Simulation summary

Sc₄Zn₂InGa (0001) (R3̄m) (Sc termination above Ga and, on the other side, Zn termination above Sc) was studied in DFT-r2SCAN, where its mean E_surf equals 1.46 J m⁻² and its average isotropic surface stress (positive = tensile) equals 0.9 N/m.
The point defect Va_O in AgCoO₂ (P6₃/mmc) (4e (0, 0, 0.09), under optimal growth conditions for forming this defect) was studied in r2SCAN with HSE06 band edges (remark: further charges may be stable), where its formation energy with the Fermi level at midgap equals 2.38 eV.
Pd₅CdP (100) (P4/mmm) (Pd₃P termination above Pd₂Cd and, on the other side, Pd₂Cd termination above Pd₃P) was studied in DFT-r2SCAN, where its mean E_surf equals 1.48 J m⁻² and its average isotropic surface stress (positive = tensile) equals 1.9 N/m.
Mg₅Se₄S (010) (Immm) (Mg₅Se₄S termination above Mg₅Se₄S) was studied in DFT-r2SCAN, where its bulk CBM minus lowest unoccupied surface-state energy equals 0.12 eV and its scalar surface stress ½ Tr f (positive if tensile) equals 1.5 N/m.
The point defect Va_Sb in half-Heusler TmPtSb was studied in r2SCAN with HSE06 band edges, where its zero-phonon line energy E_ZPL for capture of a hole by the defect with charge -1 equals 0.35 eV, its structural relaxation energy after a defect of charge -1 captures a hole equals 0.06 eV, its Eem (radiative h⁺ capture, initial charge -1) equals 0.30 eV and its emission linewidth at 300 K for hole capture by the -1 charge state equals 0.13 eV.
Zn-vacancy-assisted migration of Zn-site Be in ZnO (wurtzite, charge state -2) was studied in RPA+ on r2SCAN's orbitals (remark: this method missed its lab check), where its three-dimensional diffusion barrier equals 1.71 eV.
The (10-10) surface of Ni2Ge (P63/mmc) (ending in half a plane of Ni over NiGe) was studied in DFT-r2SCAN, where its WF equals 4.8 eV.
InAlO₃ (101̄1) (P6₃/mmc) (a half-occupied layer of In termination above 2 O, from the bulk band edges) was studied in DFT-r2SCAN, where its ionization potential equals 5.8 eV.